DFT results

SCAN predicts that HgSiSb2 (space group R3m) has a density of states within about 0.2 eV of the Fermi energy of 0.226 states/eV per atom and a mean Fermi velocity ⟨v_F⟩ of 10.24 10⁵ m/s.
GGA-PBE gives Ti4C3N (space group Pm-3m) (biaxially strained by -1.6% in the (001) plane) a density of states within about 0.2 eV of the Fermi energy of 0.215 states/eV per atom.
GGA-PBEsol gives Co2PCl (space group P-4m2) a density of states within about 0.2 eV of the Fermi energy of 1.136 states/eV per atom, a mean Fermi velocity ⟨v_F⟩ of 1.457 10⁵ m/s, a spin polarisation near the Fermi level of -75.24 % and a max. atomic spin moment m_s of 0.967 μ_B.
Experiment gives Mn3ZnC (Pm-3m) an ordered moment of 1.6 μB (cubic, for Mn, ferromagnetic cubic phase, between 233 K and 380 K). PW91 gives Mn3ZnC (space group Pm-3m) a density of states within about 0.2 eV of the Fermi energy of 0.986 states/eV per atom, a spin polarisation near the Fermi level of -28.75 % and a max. atomic spin moment m_s of 1.831 μ_B.
SCAN predicts that WO2 (space group P42/mnm) (using the SnO2 cell parameters) has a density of states within about 0.2 eV of the Fermi energy of 0.842 states/eV per atom.
DFT-LDA gives AlB3N2As2 (space group Imm2) a density of states within about 0.2 eV of the Fermi energy of 0.041 states/eV per atom.
GGA-PBEsol gives Ti2NbTa2C5 (space group R3m) a density of states within about 0.2 eV of the Fermi energy of 0.308 states/eV per atom.
GGA-PBE gives NiZnInAs (space group P3m1) a density of states within about 0.2 eV of the Fermi energy of 0.437 states/eV per atom and a mean Fermi velocity ⟨v_F⟩ of 6.580 10⁵ m/s.
DFT-LDA gives Cu2NI (space group I-4m2) (at a pressure of 2 GPa) a density of states within about 0.2 eV of the Fermi energy of 0.665 states/eV per atom and a mean Fermi velocity ⟨v_F⟩ of 3.572 10⁵ m/s.
GGA-PBE predicts that WNb2C3 (space group P-3m1) (at a pressure of 10 GPa) has a density of states within about 0.2 eV of the Fermi energy of 0.398 states/eV per atom.
GGA-PBE gives VNbCB (space group R3m) (+2% strain applied along the [0001] axis) a density of states within about 0.2 eV of the Fermi energy of 0.494 states/eV per atom, a mean Fermi velocity ⟨v_F⟩ of 3.571 10⁵ m/s, a strain energy E_s of 4.029 meV/atom and a uniaxial stress (+ tensile, − compressive) of 6.605 GPa.
GGA-PBE predicts that AlSb (space group Pmmn) (+1.6% biaxial strain in the (100) plane) has a density of states within about 0.2 eV of the Fermi energy of 0.505 states/eV per atom, a mean Fermi velocity ⟨v_F⟩ of 7.402 10⁵ m/s, a strain energy E_s of 2.646 meV/atom and an avg. in-plane stress (+ = tension) of 0.999 GPa.
GGA-PBE predicts that Hf3Zr2CN4 (space group R3m) (on the lattice of Hf3Ti2CN4) (remark: doubtful) has a density of states within about 0.2 eV of the Fermi energy of 0.289 states/eV per atom.
rSCAN predicts that Hf2CN (space group R-3m) has a density of states within about 0.2 eV of the Fermi energy of 0.214 states/eV per atom and a mean Fermi velocity ⟨v_F⟩ of 9.304 10⁵ m/s.
TPSS predicts that Sr2TiBiO6 (space group P4/mmm) (using the Sr2TiTaO6 cell parameters) has a density of states within about 0.2 eV of the Fermi energy of 0.084 states/eV per atom.
MS2 predicts that PtAu2CoSi4 (space group Pm) has a density of states within about 0.2 eV of the Fermi energy of 0.351 states/eV per atom.